Calculated properties

Calculations on Si diffusion along the Σ = 5 symmetrical [001] tilt boundary on the (310) plane in body-centred cubic Mo with RPBE (remark: the same calculation in r2SCAN missed its lab check) yield a segregation energy from the energetically most favorable site in bulk molybdenum (negative if exothermic) of -0.53 eV.